First-principles data

| Crystal | Case | Method | ⟨d(Si-Si)⟩ to the surface before the kick [Å] | Si–I distance inside the group before the recoil kick [Å] | Σq_Bader of the group before the kick [e] |
|---|---|---|---|---|---|
| H-terminated Si(100)-(2×1) (initially one H per dimer atom) with 1.7 H atoms per nm² replaced by I | recoil ejection of SiI from the surface, center-of-mass impulse on SiI along the outward normal, with its Si atom 2.28 Å below the highest atom and 3 Si-Si bonds to the substrate, cell area 1.18 nm², T = 0 K | r2SCAN meta-GGA | 2.37 | 2.48 | -0.19 |